In2MoO6 [No. 136] by DFT-HSE06 -> E_f -1.67 eV atom⁻¹
Cu4Al4(SO4)7(SeO4) [No. 8] by r2SCANh -> E_f -1.65 eV atom⁻¹
La5ZnTe4 [No. 87] by r2SCAN+rVV10 -> E_f -1.53 eV atom⁻¹
Li3Pd3Tl2 [No. 160] by DFT-r2SCAN -> E_f -0.39 eV atom⁻¹
SrNi2Ge [No. 194] by DFT-r2SCAN -> E_f -0.41 eV atom⁻¹
Hg3TeS2 [No. 9] by DFT-r2SCAN -> E_f -0.19 eV atom⁻¹
AuTa3O8 [No. 14] by DFT-r2SCAN -> E_f -2.60 eV atom⁻¹
Zr10Al6O [No. 162] by DFT-r2SCAN -> E_f -0.73 eV atom⁻¹
Sn4TeS3 [No. 6] by r2SCAN+rVV10 -> E_f -0.43 eV atom⁻¹
CuGePSe [No. 25], nonmagnetic calculation by DFT-r2SCAN -> E_f -0.18 eV atom⁻¹
TiTaSbO6 [Pna21] by DFT-r2SCAN -> E_f -2.67 eV atom⁻¹
MgS2 [No. 205] by DFT-r2SCAN -> E_f -1.12 eV atom⁻¹